Calculated properties

The reaction As-Se + H2O → As-OH + H-Se of one molecule with one As-Se bond in As2Se3 with an amorphous structure (at one 2.4 Å bond picked as typical, with the attacked As bonded to 3 Se, and the leaving Se to 1 Se and 1 As at an angle of 97° to the bond, at the transition state) was studied in r2SCAN+rVV10 (remark: a learned potential made the glass), where its Bader charge on As at the site of attack equals 0.82 e, its Bader effective charge of the departing Se atom equals -0.32 e, its AIM charge on the oxygen atom from the reactant molecule equals -1.15 e and its net Bader charge on the transferring H equals 0.41 e.